At the DFT-r2SCAN level, P on Ge's site next to P on Si's site in zinc-blende SiGe (F-43m) (an ordered alloy, charge 0, C3v symmetry, atom: the defect's P nearest to Si, with 3 Si as neighbours) shows an on-site IFC along the stiffest principal axis (rest of the lattice fixed) of 15.2 eV/Å², an intermediate principal value of the onsite force-constant tensor Φ_ii (all other atoms clamped) of 15.2 eV/Å² and a smallest eigenvalue of the on-site force-constant matrix with all other atoms held fixed of 3.50 eV/Å².